Simulation summary

| Formula | Symmetry | Method | a [angstrom] | b [angstrom] | Lattice parameter c [angstrom] | Lattice parameter β (conventional cell) [degrees] |
|---|---|---|---|---|---|---|
| V2Sb2Fe2O9 | P21/c | PBE+U | 6.146 | 8.410 | 8.114 | 90.10 |